When Cs2NaIrO6 [Fm-3m, no. 225] is calculated with r²SCAN (remark: doubtful), the harmonic mean of the directional hole effective masses is 4.870 m₀.
We ran HSE06+D3 on C16H28CuN2O2 [C2/c, no. 15] (remark: doubtful) and found that its harmonic mean of the directional hole effective masses is 5.372 m₀.
We ran GGA-PBEsol on Cs4CrS4 [I-42m] and found that its harmonic mean of the directional hole effective masses is 2.166 m₀, its highest spin moment of any atom is 1.851 Bohr magnetons, its MAE per atom (> 0 for easy axis) is 0.003 meV atom⁻¹, its magneto-crystalline anisotropy energy (MAE) per volume (positive values favour an easy axis) is 0.014 MJ/m³ and its orbital moment of the most magnetic element is -0.045 Bohr magnetons.
We ran GGA-PBEsol on SrLa2SnO6 [R3] (+2% biaxial strain in the (0001) plane, other dimensions held) (remark: doubtful) and found that its harmonic mean of the directional hole effective masses is 1.740 m₀.
We ran LDA on La2Zr2O7 pyrochlore ((001) plane strained biaxially by +2%) and found that its harmonic mean of the directional hole effective masses is 0.796 m₀.
We ran optB88-vdW on IrAlCl6 [C2/m] (remark: doubtful) and found that its harmonic mean of the directional hole effective masses is 2.758 m₀.
When LaLuAl2O6 [P4/mmm, no. 123] is calculated with HSE (remark: doubtful), the harmonic mean of the directional hole effective masses is 0.814 m₀.
We ran vdW-DF2 on SiCl3 [R-3] (remark: doubtful) and found that its harmonic mean of the directional hole effective masses is 2.277 m₀.
We ran GGA-PBEsol on Cs2K2ZrSe4 [C222] (remark: doubtful) and found that its harmonic mean of the directional hole effective masses is 4.912 m₀.
When CdCoSe2 [P-4m2, no. 115] is calculated with r2SCAN+SOC (remark: not the ground state; doubtful: the gap is so narrow that the bands may be inverted), the harmonic mean of the directional hole effective masses is 0.344 m₀.
When Pb3Nb2O8 [R-3m] (on the lattice of Ba3Nb2O8) is calculated with HSE (remark: doubtful), the harmonic mean of the directional hole effective masses is 2.473 m₀.
We ran TASK on ordered Ga0.25Al0.75P0.75As0.25 [R3m, no. 160] and found that its harmonic mean of the directional hole effective masses is 0.333 m₀.
We ran r²SCAN on Ba3Ga2O6 [R-3c, no. 167] and found that its harmonic mean of the directional hole effective masses is 2.979 m₀.
We ran r²SCAN on TaFeSb [P6_3mc, no. 186] (remark: doubtful) and found that its harmonic mean of the directional hole effective masses is 0.300 m₀.
When ordered MgS0.2Se0.8 [Immm, no. 71] is calculated with LDA, the harmonic mean of the directional hole effective masses is 0.570 m₀.
We ran MS-PBEl on Cu2CdSiS2Te2 [C2, no. 5] and found that its harmonic mean of the directional hole effective masses is 0.273 m₀.